Computed values

compound & symmetry & case & method & result & experimental value \\
\hline
PbSiF6 & R-3 & -0.5% biaxial strain in the (10-10) plane & HSE06@PBE & calculated lowest direct band-gap energy E_dir 7.359 eV & - \\
rock-salt SrO & - & - & DFT (PBEsol) & ⟨ε∞⟩ 3.886 & electronic permittivity 3.3 (rock salt) \\